{"formula": "a-SiO₂ terminated by OH at an areal density of 4.1 nm⁻²", "case": "band of the rock of CH3 bonded to N (mixed with the rock of CH3 bonded to C; the higher in wavenumber of 2 such; 2 modes per cell) at the reacting site before the step (O)2Hf(NEtMe)2* + H2O → (O)2Hf(NEtMe)(OH)* + HNEtMe (earlier: Hf(NEtMe)4 binds at O-H and loses NEtMe as HNEtMe, then the grafted group loses NEtMe as HNEtMe to another O-H), in-plane cell area of 1.5 nm²", "xc": "PBEsol", "remark": "such values missed their lab check in r2SCAN+rVV10; one small patch, and a learned potential made the glass", "intensity-weighted harmonic frequency ΣI_iω_i/ΣI_i [cm^-1]": 1194}
{"formula": "a-InGaZnO (In:Ga:Zn = 3:2:1)", "case": "Ga atom (neighbours O at 1.81, 1.82 and 1.85 Å; nearest metal Zn at 2.99 Å; 1.72 Å from the defect) at an O vacancy with one H 3.3 Å away (charge 0; as H on metal; the missing O was bonded to 1 Ga and 3 Zn; the metals nearest to the vacant site are Ga at 1.7 Å, In at 1.9 Å, Zn at 2.2 Å, Ga at 3.3 Å and In at 3.8 Å)", "xc": "r²SCAN", "remark": "not checked against measurements; a learned potential made the glass; this method's Ga and In couplings were 30 to 70% too small in two measured radicals; the isotropic part lacks core polarization; this form is never the stable one in HSE06", "⁶⁹Ga isotropic hyperfine coupling constant [MHz]": 804, "⁶⁹Ga principal HFCC (smallest in magnitude) [MHz]": 756, "intermediate-magnitude principal component of the gallium-69 hyperfine interaction [MHz]": 758, "principal ⁶⁹Ga hyperfine coupling constant of largest magnitude [MHz]": 898}
{"formula": "interstitial O near the orthorhombic HfO₂(100)/amorphous SiO₂ interface", "case": "0.1 Å into the orthorhombic HfO2 from interface 1, bonded to 4 Hf at charge +1, bonded to 3 Hf at charge -2", "xc": "r²SCAN", "remark": "one site in one model; a metastable level in HSE06; the defect moves or rebonds away from this site; its depth differs with its charge; the same calculation in HSE06 missed its lab check", "ε(0/-1) − E_VBM (orthorhombic HfO₂) [eV]": 2.37}
{"formula": "a-InGaZnO (In:Ga:Zn = 1:1:2)", "case": "In atom (bonded to 6 O; 3.08 Å from the defect) at interstitial H (charge -1; as a hydroxyl; nearest metals Zn at 2.5 Å, Zn at 2.5 Å, Zn at 2.7 Å, Ga at 2.8 Å and In at 3.1 Å)", "xc": "r²SCAN", "remark": "such values missed their lab check, which had only other elements; a learned potential made the glass; it may ionize in a larger cell; metals trap two of the electrons, and in HSE06 such forms are almost never as stable as charge +1; includes a lasting rearrangement of the glass", "QCC C_Q for In-115 [MHz]": 155, "EFG asymmetry parameter η": 0.64}
{"formula": "monoclinic ZrO2", "sg": "P21/c", "case": "Os on Zr's site, charge -3, spin 1/2, about C1 symmetry, nucleus: O with 1 Os at 2.08 Å and 3 Zr at 2.11 to 2.23 Å, 2.08 Å from the atom with the most spin", "xc": "HSE06", "remark": "this charge is never the stable one", "¹⁷O HFC principal value Aii (lowest in magnitude) [MHz]": 1.45, "¹⁷O A-tensor eigenvalue of intermediate magnitude [MHz]": 5.01, "¹⁷O principal hyperfine coupling constant (largest in magnitude) [MHz]": -5.84, "core correction A1c to the ¹⁷O Fermi-contact hyperfine coupling [MHz]": 0.73}
{"formula": "Si dangling bond with N_3 back-bonding and an added H, near the Si₃N₄/Al₀.₂₅Ga₀.₇₅N interface on the polar faces", "case": "a-Si₃N₄/Al₀.₂₅Ga₀.₇₅N(0001̄) N-face, interface 2, 5.1 Å into the a-Si₃N₄", "xc": "r²SCAN", "remark": "one site in one model; a lower structure may be missing; a form with H as a separate proton is probably lower; not checked against measurements", "H dissociation energy to an interstitial site 5.7 Å into a-Si₃N₄, EF at the Al₀.₂₅Ga₀.₇₅N VBM (positive if bound) [eV]": -1.22}
{"formula": "Ir(CH2CHCH2)(CH2CHCH) adsorbed on Ir(100)", "xc": "r²SCAN+rVV10//rev-vdW-DF2", "remark": "the same calculation in rev-vdW-DF2 missed its lab check", "formation energy referenced to solid Ir and gas-phase CH₄ and H₂ [eV]": 4.09}
{"formula": "β-Si3N4(0001) with 6.0 F and 6.0 NH per nm²", "case": "recoil ejection of SiF from the surface, kick 50° from the outward normal at a random open azimuth to the group SiF as a whole, which has 3 Si-N bonds to the surface and whose Si lies 1.28 Å below the highest atom, 1.50 nm² cell at 0 K, one trajectory after a recoil of 27.73 eV", "xc": "r²SCAN molecular dynamics", "SiF kinetic energy perpendicular to the surface at 7.63 fs [eV]": 9.59, "SiF kinetic energy perpendicular to the surface at 16.32 fs [eV]": 7.01, "SiF kinetic energy perpendicular to the surface at 26.3 fs [eV]": 5.22, "SiF kinetic energy perpendicular to the surface at 38.73 fs [eV]": 3.27, "SiF kinetic energy perpendicular to the surface at 53.32 fs [eV]": 2.47, "SiF kinetic energy perpendicular to the surface at 70.2 fs [eV]": 1.84}
{"formula": "amorphous-phase In₂O₃", "case": "In atom (with a share of the trapped electrons; neighbours O at 2.11, 2.15, 2.24 and 2.38 Å; nearest metal In at 3.15 Å; 2.01 Å from the defect) at an O vacancy (charge 0; the missing O was bonded to 4 In; nearest metals In at 2.0 Å, In at 2.1 Å, In at 2.3 Å, In at 2.8 Å and In at 3.4 Å)", "xc": "LAK on r²SCAN geometries", "remark": "such values missed their lab check, which had only other elements; a learned potential made the glass; the structure isn't a minimum in HSE06; it may ionize in a larger cell", "QCC C_Q for In-115 [MHz]": 349, "EFG asymmetry parameter η": 0.62}
{"formula": "bare CoSi2(111), ending in a Si-Co-Si trilayer", "case": "Ru atom (in O3Ru; bonded to 3 O, and to Si and 2 Co of the surface) of reacted RuO4 (split into O3Ru (on Co and Si) and O (on Co and Si)), coverage 0.91 per nm²", "xc": "r²SCAN on r²SCAN+rVV10 geometries", "remark": "other products may be lower", "ground-state partial charge on Ru from Bader analysis [e]": 0.38, "Bader charge on Ru in the core-hole state, including the charge of the hole [e]": 0.13, "core-hole-induced increase in the adsorbate's Bader electron count (overestimates CT)": 1.11}
{"formula": "antipolar orthorhombic (Pbca) HfO2 with N on 3.12% of the anion sites and H on 3.12% of the anion sites", "case": "Hf₃₂O₆₀N₂H₂ cell at its equilibrium lattice parameters", "xc": "LDA", "remark": "not checked against measurements", "relative energy (polar Pca2_1 phase = 0) [meV per formula unit]": -18.2}
{"formula": "scission of the Si-N bond of Si(NHSiH₃)(OH)₂-NHSiH₃ (a Si3N4 model cluster) by H₂F₃⁻ in aqueous solution", "case": "3 additional explicit water molecules, 1 M etchant, associative mechanism", "xc": "ωB97M-V/SMD//B3LYP-D4", "remark": "this method missed its lab check", "ΔEel(separated reactants → reactant complex) [kJ mol⁻¹]": -57.0, "electronic energy of TS1 (Si–F bond formation and H transfer) relative to the separated reactants [kJ mol⁻¹]": -26.0, "electronic energy of the adduct intermediate relative to the separated reactants [kJ mol⁻¹]": -92.7, "TS2 electronic energy (Si-N bond breaks, vs. free reactants) [kJ mol⁻¹]": -71.3, "ΔE_elec of the product complex vs. separated reactants [kJ mol⁻¹]": -143.3}
{"formula": "AlAs", "sg": "F4̄3m, no. 216", "case": "pure shear stress on the (110) plane in the [001] direction", "xc": "r²SCAN", "stiffness of the softest long-wavelength acoustic mode at a shear strain of 28% [GPa]": 1.6}
{"formula": "Si in a subsurface interstitial site below the Al-terminated (110) face of TiAl in the γ phase", "case": "indices of the four-atom cell, 1.5 Si atoms/nm², most stable site up to 2.15 Å deep", "xc": "rev-vdW-DF2", "remark": "a whole plane shifted sideways, so it may depend on the slab's size; metastable, as a structure with a displaced host atom lies over 1 eV lower", "vertical position of Si above the clean surface's outermost atoms [Å]": -2.16, "nearest-neighbor Si–Al distance [Å]": 2.31, "nearest-neighbor Si–Ti distance [Å]": 2.36, "Bader charge of the silicon atom [e]": -2.19}
{"formula": "neighbouring Bi_B + V_N pair in unsupported monolayer h-BN", "xc": "rev-vdW-DF2", "favored charge state with the Fermi energy at the gap centre [e]": 0.00}
{"formula": "gaseous SiF3(NiPr2)", "case": "name: (diisopropylamino)trifluorosilane", "xc": "G0W0@ωB97X-D3(BJ)//ωB97X-D3(BJ)", "remark": "not checked against measurements", "EB of occupied level 21 (numbered from the HOMO, degenerate levels grouped) [eV]": 20.4, "EB of occupied level 22 (numbered from the HOMO, degenerate levels grouped) [eV]": 22.7, "EB of occupied level 23 (numbered from the HOMO, degenerate levels grouped) [eV]": 23.9, "EB of occupied level 24 (numbered from the HOMO, degenerate levels grouped) [eV]": 25.4, "EB of occupied level 25 (numbered from the HOMO, degenerate levels grouped) [eV]": 28.4, "EB of occupied level 26 (numbered from the HOMO, degenerate levels grouped) [eV]": 37.3}
{"formula": "reaction Al(CH3)(Cp)* → Al(Cp)* + CH3* on Al/Cu-terminated η2-CuAl(001) (axes b < c < a)", "xc": "rev-vdW-DF2", "Al-C bond length in the transition state (breaking bond) [Å]": 2.58, "imaginary frequency of the transition state (magnitude, rigid slab) [cm^-1]": 61, "net Bader charge of the adsorbate at the transition state [e]": -0.69, "ZPE correction to the forward barrier [eV]": 0.03}
{"formula": "gas-phase conversion of SiHCl₂NH₂ to SiCl₂(NH₂)₂ via protonolysis by NH₃ with release of H₂", "xc": "ωB97X-D3(BJ)", "length of the new silicon–nitrogen bond in the first reaction product [Å]": 1.69, "Mayer bond order between the newly bonded Si and N atoms in the first product": 1.29, "Hirshfeld charge of Si in the first product [e]": 0.42, "r(H-H) for the newly formed bond in product 2 [Å]": 0.76, "Mayer bond order of the new H-H bond in the second product": 1.00}
{"formula": "(100) silicon substrate, originally bare with buckled dimers in a p(2×2) pattern, that has taken up 5.1 × 10¹⁴ H atoms cm⁻²", "case": "recoil ejection of H from the surface, PKA: outermost H with 1 H–Si bond to the surface, direction: outward normal, cell: 1.18 nm², temperature: 0 K", "xc": "r²SCAN molecular dynamics", "remark": "this method missed its lab check on differences between elements' cohesive energies; from the kinematics of one elastic head-on hit from behind, so not a sputtering threshold", "He ion energy required to give the threshold recoil in a head-on elastic collision [eV]": 5.62, "Ne ion energy required to give the threshold recoil in a head-on elastic collision [eV]": 19.9, "Ar ion energy required to give the threshold recoil in a head-on elastic collision [eV]": 37.6, "Kr ion energy required to give the threshold recoil in a head-on elastic collision [eV]": 76.9, "Xe ion energy required to give the threshold recoil in a head-on elastic collision [eV]": 119, "electron beam energy at the knock-on threshold [keV]": 1.66}
{"formula": "OH/H-terminated AlN(101̄0) (one OH per surface Al, one H per surface N)", "case": "etch step *Al + *NH + HF(g) + H2O(g) → *Al-F + *NH-H + H2O(g) (HF splitting its H-F bond over Al and NH, with H2O as the proton's relay), simulation cell of 0.93 nm²", "xc": "r²SCAN+rVV10", "remark": "not checked against measurements; other bonds change too; the surface is metastable, as it has a lower form", "overall reaction energy (isolated reactants to isolated products) [eV]": -0.92}
{"formula": "θ-TaN(0001), with a full layer of NH in the places of the next N", "case": "surface N atom (bonded to 3 Ta, and to Si of the adsorbate; 0.1 Å above the adsorbate-free surface's top heavy atom) beside the adsorbed product of the step N-H* + SiMe3(NMe2) → N-SiMe3* + HNMe2, coverage 1.12 per nm²", "xc": "r²SCAN on r²SCAN+rVV10 geometries", "remark": "an idealized termination; the program warned about the relaxation's electronic state; the product may have lower forms", "ground-state partial charge on N from Bader analysis [e]": -1.82, "Bader charge on N in the core-hole state, including the charge of the hole [e]": -1.49}
{"formula": "amorphous oxide of In and Zn in the atomic ratio 5:1", "case": "O atom (bonded to 3 In and 1 Zn; 3.48 Å from the defect) at interstitial H (charge -1; as a hydroxyl; nearest metals Zn at 2.4 Å, Zn at 2.4 Å, Zn at 2.5 Å, In at 2.5 Å and In at 3.1 Å)", "xc": "r²SCAN", "remark": "not checked against measurements; a learned potential made the glass; metals trap two of the electrons, and in HSE06 such forms are almost never as stable as charge +1; includes a lasting rearrangement of the glass; without the cell's charged background, about 0.2 eV higher per unit of positive charge; with the core hole its sign may differ", "initial-state O 1s core-level binding energy shift relative to the O average in the defect-free film [eV]": 0.15, "O 1s binding energy shift in the initial-state approximation, relative to the same atom without the defect [eV]": -0.16}
{"formula": "antiferrodistortive O₃SrTi", "case": "substitutional Ru on the Ti site (Ru_Ti), spin magnetic moments of 2 and 1 μB in charge states 0 and -1, respectively", "xc": "HISS + one-dimensional multiphonon theory with HSE06 coupling", "remark": "the carrier changes its orbital on the way; depends on the cell's size; may include a distortion of the host itself; from an extrapolated curve; such values missed their lab check badly, and real capture can be far faster", "direct NMP electron capture cross section, 300 K, charge state 0 [cm²]": 5.8e-15}
{"formula": "Pt₂Si", "sg": "I4/mmm, no. 139", "case": "suspended 0.77 nm diameter [100]-oriented nanowire, 12-atom Pt₈Si₄ repeat unit, axial transport at 300 K", "xc": "r²SCAN", "remark": "not checked against measurements", "conductance in the ballistic limit (Fermi energy shifted by -0.2 eV) [G₀]": 2.00, "conductance in the ballistic limit (Fermi energy shifted by -0.1 eV) [G₀]": 1.53, "conductance in the ballistic limit (Fermi energy shifted by +0.1 eV) [G₀]": 1.27, "conductance in the ballistic limit (Fermi energy shifted by +0.2 eV) [G₀]": 1.02}